Calculated properties

F_i defect in amorphous Ga-Zn oxide, cation ratio Ga:Zn = 1:2, at a site where it rests at charge -1 as a fluoride ion, with F bonded to Zn at 2.05 Å, Zn at 2.05 Å, Zn at 2.09 Å, Zn at 2.44 Å, Fermi level at the conduction band minimum, against ½F2 by DFT-HSE06 (remark: a learned potential made the glass; not checked against measurements; one site in one model) -> formation energy (charge -1) -3.52 eV
silanol-terminated SiO2 (α-cristobalite, (101) face) with 4.9 single ≡Si–OH sites per nm², C atom (in CH2In; bonded to 2 H and In) of the adsorbed product of the step O-InMe2* → O-In(CH2)* + CH4 (earlier: InMe3 binds at O-H and loses Me as CH4), surface coverage 0.61 nm⁻² by r2SCAN on r2SCAN+rVV10 geometries (remark: the product may have lower forms) -> Bader charge of C (ground state) -0.53 e, Bader charge of C (with the core hole, counting its charge) -1.12 e, adsorbate's gain of Bader electrons with the core hole (which overstates the charge transfer) 0.24
pristine β-Ga2O3(010), surface Ga atom (bonded to 5 O; 1.7 Å below the adsorbate-free surface's top heavy atom) beside reacted ZnEt2 (split into C2H5Zn (on Ga and O) and C2H5 (on Ga)), surface coverage 0.73 nm⁻² by HSE06 ΔSCF on r2SCAN+rVV10 geometries (remark: its lab check passed, but had no case like this; the surface is metastable, as it has a lower form; other products may be lower) -> core-level Ga 2p3/2 binding-energy shift (relative to the substrate's own line) 0.45 eV
reaction of MoF5 with H2O2 to form Mo(OOH)F4 and HF in the gas phase by CCSD(T)//ωB97X-D3(BJ) (remark: the same calculation in ωB97M-V missed its lab check on transition metals' reaction enthalpies) -> reaction enthalpy at 298 K -27.6 kJ/mol
amorphous gallium zinc oxide with an atomic Ga:Zn ratio of 5:1, O atom (bonded to 2 Ga and 2 Zn; 3.36 Å from the defect) at interstitial H (charge -1; as a hydroxyl; nearest metals Ga at 2.4 Å, Ga at 2.6 Å, Zn at 2.6 Å, Ga at 2.7 Å and Zn at 2.9 Å) by LAK on r2SCAN geometries (remark: such values missed their lab check; a learned potential made the glass; metals trap two of the electrons; includes a lasting rearrangement of the glass; the sign means little, as η is near 1) -> quadrupole coupling C_Q of ¹⁷O -2.79 MHz
RhSi (Pnma), Pt migration by the vacancy mechanism, on Rh's site, paired with a vacancy of Rh, axes b < a < c, rich limits set by the pure elements or spontaneous vacancies, ignoring other compounds by PBEsol on r2SCAN geometries (remark: the same calculation in r2SCAN missed its lab check; diffusion in real samples may be far faster) -> activation energy of diffusion with equilibrium vacancies (Rh-rich) 5.72 eV, activation energy of diffusion with equilibrium vacancies (Si-rich) 3.95 eV
GaAlAs2 (P-4m2) with Si on 6.25% of the Al sites (6.8×10²⁰ cm⁻³), ordered alloy, periodic array of neutral dopants, at the undoped r2SCAN lattice, no spin-orbit coupling by HSE06 on r2SCAN geometries (remark: this method missed its lab check) -> computed change in the band gap (undoped host with as many electrons in jellium) -0.018 eV
wurtzite AlN (P63mc), Ca on Al's site next to Zr on Al's site, charge +1, spin 1/2, about C1 symmetry, nucleus: Al with 4 N at 1.85 to 1.90 Å, 1.9 Å from the atom with the most spin, the lower in isotropic coupling's size of 2 such by PBEsol on HSE06 geometries (remark: the isotropic part lacks core polarization) -> isotropic ²⁷Al hyperfine coupling a -18.7 MHz, axial ²⁷Al hyperfine coupling b (A∥ = a + 2b) 0.46 MHz